First-principles data

We ran rev-vdW-DF2 with HSE06 band edges on La on Mo's site in 2H-MoTe2 [P63/mmc] (with the pure elements as reservoirs) (remark: not checked against measurements) and found that its formation energy (E_F = E_g/2) is -0.15 eV and its preferred defect charge q with the electron chemical potential at mid-gap is -1 e.